formula; system; method; remark; net Ru GPC at 100 °C [atoms/nm²]
thermal ALD of Ru on Ru(0001) from Ru(CH2CHCHCH2)(CO)3, then O3, then H2; doses: 10 Pa for 2 s then 100 Pa for 10 s then 100 Pa for 10 s, with 5 s purges; a mean-field microkinetic model on r2SCAN+rVV10//rev-vdW-DF2 (worse than guessing on published processes); "this model missed its lab check; the precursor already loosens a ligand as it lands; the model has no sink for the precursor's carbon, so any that stays limits growth; self-limited growth, with solid RuO2 favoured"; 1.6